First-principles data

CaZrO₃ (P3m1, trigonal) (under biaxial strain of -1% in the (0001) plane) was studied in SevenNet-l3i5+D3(BJ) (machine-learned potential) (remark: without LO-TO splitting), where its highest optical phonon frequency at Γ equals 620 cm⁻¹.
Hf₄AuAgAl₆ (C2/m, monoclinic) was studied in DFT (PBEsol), where its calculated bandgap equals 0.00 eV.
Within DFT (PBEsol), Ca3VO4 (Pm-3m) is found to have a unit cell dimension a of 4.628 Å, a calculated density of 3.940 g/cm3 and an average distance from each atom to its closest neighbor of 2.314 Å.
Within DFT (PBE), ordered Si₀.₅Sn₀.₅ (F4̄3m, cubic) (under uniaxial strain of -1% in the [111] direction) is found to have a lowest Γ-point phonon frequency excluding acoustic modes (imaginary reported as negative) of 335.2 cm⁻¹.
Ta2Nb2AsP3 (Pmm2) (-1.2% uniaxial strain along [100]) was studied in PET-OMat-S (machine-learned potential), where its E(ε) − E(0) equals 1.671 meV atom⁻¹ and its uniaxial stress σ (positive in tension) equals -2.707 GPa.
GeSi₆C₇ (I4̄m2, tetragonal) (under biaxial strain of -1% in the (100) plane) was studied in MACE-MPA-0+D3(BJ) (machine-learned potential), where its E(ε) − E(0) equals 3.471 meV atom⁻¹ and its average in-plane stress (tensile positive) equals -5.335 GPa.
Within AM05, TaWN₂ (Pmm2, orthorhombic) is found to have a calculated bandgap of 0.00 eV.
PbReSe₄ (P3m1, trigonal) (under an applied pressure of 1.5 GPa) was studied in rev-vdW-DF2, where its cell volume per atom equals 22.9 Å^3/atom.